HSE06 (on a learned potential's structures, which DFT didn't relax again where its forces were small, with any size correction from that potential's own relaxations, and in HSE06's lattice) run on beta-Ga2O3 in C2/m, ion: H, by: interstitial, directions: 1 finished: Em (H_i, lowest-barrier path, HSE06) = 0.37 eV
HSE06 (on a learned potential's structures, which DFT didn't relax again where its forces were small, with any size correction from that potential's own relaxations, and in HSE06's lattice) run on Ba5MgSc2Mo2O15 in Immm finished: Em (H_i, lowest-barrier path, HSE06) = 0.32 eV
a search for hops corrected in HSE06 (with a learned potential, which alone relaxed some or all structures) run on FeInV₂O₈ in Pnnm, no. 58 finished: Em (H_i, lowest-barrier path, HSE06) = 0.09 eV
HSE06 (on a learned potential's structures, which DFT didn't relax again where its forces were small, with any size correction from that potential's own relaxations, and in HSE06's lattice) run on AlVSiO5 in Pnma, ion: H, by: interstitial, directions: 1 finished: Em (H_i, lowest-barrier path, HSE06) = 0.19 eV
a search for hops corrected in HSE06 (with a learned potential, which alone relaxed some or all structures) run on InAlO₃ in C2/m, no. 12, ion: H, by: interstitial, directions: 1 finished: Em (H_i, lowest-barrier path, HSE06) = 0.3 eV
HSE06 (on a learned potential's structures, which DFT didn't relax again where its forces were small, with any size correction from that potential's own relaxations, and in HSE06's lattice) run on Ba₃ScHfZrO₈F in P4mm, no. 99, ion: H, by: interstitial, directions: 1 finished: Em (H_i, lowest-barrier path, HSE06) = 0.25 eV
HSE06 (on a learned potential's structures, which DFT didn't relax again where its forces were small, with any size correction from that potential's own relaxations, and in HSE06's lattice) run on CrVO4-type InPO4 in Cmcm, ion: H, by: interstitial, directions: 1 finished: Em (H_i, lowest-barrier path, HSE06) = 0.25 eV
HSE06 (on a learned potential's structures, which DFT didn't relax again where its forces were small, with any size correction from that potential's own relaxations, and in HSE06's lattice) run on tetragonal dimagnesium titanate, ion: H, by: interstitial, directions: 1 finished: Em (H_i, lowest-barrier path, HSE06) = 0.39 eV
HSE06 (on a learned potential's structures, which DFT didn't relax again where its forces were small, with any size correction from that potential's own relaxations, and in HSE06's lattice) run on rutile titania in P4₂/mnm, no. 136, ion: H, by: interstitial, directions: 1 finished: Em (H_i, lowest-barrier path, HSE06) = 0.74 eV
a search for hops corrected in HSE06 (with a learned potential, which alone relaxed some or all structures) run on dilithium metasilicate (Li₂SiO₃) in Cmc2₁, no. 36, ion: H, by: interstitial, directions: 1 finished: Em (H_i, lowest-barrier path, HSE06) = 0.34 eV
a search for hops corrected in HSE06 (with a learned potential, which alone relaxed some or all structures) run on La3Ga5HfO14 in P321, ion: H, by: interstitial, directions: 1 finished: Em (H_i, lowest-barrier path, HSE06) = 0.66 eV
a search for hops corrected in HSE06 (with a learned potential, which alone relaxed some or all structures) run on KBaScSiO₅ in P6₃/mmc, no. 194, ion: H, by: interstitial, directions: 1 finished: Em (H_i, lowest-barrier path, HSE06) = 0.43 eV